Simulation summary

compound  case  functional  remark  transition-state energy relative to the gas-phase reactant [eV]
the reaction Mo(CO)6* → Mo(CO)5* + CO* on Mo(110) precovered with 9.1 CO per nm²  1.75 nm² cell  RPBE//rev-vdW-DF2  any barrier to entering the layer is left out  1.46